Simulation summary

According to PBEsol, an ultrathin sheet of ZrPtS2Se2 (biaxial strain ε_∥ = -0.75%) has a conduction-band effective mass of 0.41 m_e.

According to r2SCAN, BaSrZrPbO6 in F-43m has a conduction-band effective mass of 0.38 m_e.

At the PBEsol level, ordered Ga2.5Al2.5C3N in P3m1 shows a conduction-band effective mass of 0.37 m_e.

According to PBE+U, Mg4TiSnO8 in F-43m has a conduction-band effective mass of 0.34 m_e.

At the PBE level, a sheet of SnMgO2 (-1% biaxial strain in its plane) shows a conduction-band effective mass of 0.81 m_e.

At the PBE level, 2H-tungsten diselenide shows a conduction-band effective mass of 0.49 m_e.

At the PW91 level, GaP (gallium(III) phosphide) (+2% biaxial strain parallel to (110), zero out-of-plane strain) shows a conduction-band effective mass of 0.08 m_e. Experiment gives GaP (F-43m) an electron mass of 0.25 m_e (n-type, cyclotron mass, B along [100], pulsed-field cyclotron resonance).

According to RPBE+D3, ordered Sn0.25Ge0.25Si0.5O2 in Cmmm (+1.6% biaxial strain parallel to (001), zero out-of-plane strain) has a conduction-band effective mass of 0.27 m_e.

According to PBEsol, titania(B) in C2/m (+2.4% biaxial strain parallel to (010), zero out-of-plane strain) has a conduction-band effective mass of 1.94 m_e. Experiment gives unstrained TiO2 (anatase, I41/amd) an electron mass of 1 m_e (approximate).

At the PBEsol level, YInN2 in P-3m1 (pressurized to 6 GPa) shows a conduction-band effective mass of 0.31 m_e.

At the PBE level, CaZrO3 (calcium zirconium oxide) in Cm (biaxial ε_∥ = -0.8%, (010) plane) shows a conduction-band effective mass of 1.20 m_e.

According to PBEsol, ZrPtGe in F-43m has a conduction-band effective mass of 1.10 m_e.

At the PBEsol level, Cs2PdF6 in Fm-3m (on the lattice of Rb2PdF6) shows a conduction-band effective mass of 2.47 m_e.

According to PBE, ordered SrHf0.5Ti0.5O3 in I4/m (remark: doubtful) has a conduction-band effective mass of 0.79 m_e.

According to revPBE+D3(BJ), orthorhombic zinc germanium nitride in Pna21 has a conduction-band effective mass of 0.18 m_e.

According to r2SCAN, Zn2HfSnO6 in R3 (+4.5% shear strain between [0001] and [11-20]) has a conduction-band effective mass of 0.30 m_e.